Computed values

## SiO₂/4H-SiC(112̄0), O vacancy (charge 0; 0.6 Å into the amorphous SiO2 from the interface; nearest its centre are C at 1.3 Å, Si at 1.4 Å and O at 2.3 Å) in a stack
PBEsol on HSE06 geometries results
remark: atoms' shifts narrowly missed their lab check; one small model of the interface
initial-state contribution to the defect-induced C 1s binding-energy shift of an atom 1.3 Å from the defect's center: -1.00 eV
initial-state contribution to the defect-induced Si 2p binding-energy shift of an atom 1.4 Å from the defect's center: 0.50 eV
initial-state contribution to the defect-induced O 1s binding-energy shift of an atom 2.3 Å from the defect's center: 0.12 eV
initial-state contribution to the defect-induced Si 2p binding-energy shift of an atom 2.4 Å from the defect's center: -0.06 eV
initial-state contribution to the defect-induced O 1s binding-energy shift of an atom 2.4 Å from the defect's center: 0.08 eV
defect-induced initial-state O 1s binding-energy shift for one atom 2.6 Å from the defect center (lower-valued of 2 site types at that distance): 0.04 eV